Calculated properties

## half-Heusler ZrCoSb
r2SCAN's bands fitted to HSE06's (with spin-orbit coupling) results
input bandgap (HSE06+SOC): 1.55 eV

## MgTeO4 (P21/c), temperature: 900, bands: hse06, carriers: holes, doping: 19
r2SCAN's bands fitted to HSE06's (with spin-orbit coupling) results
input bandgap (HSE06+SOC): 3.35 eV